AuAlOSe (P4/nmm) was studied in rev-vdW-DF2, where its electronic density of states near the Fermi level (within about 0.2 eV) equals 0.228 states/eV per atom. Within HSE06, ZnMg2As2 (Ibam) is found to have a computed minimum direct energy gap of 0.388 eV.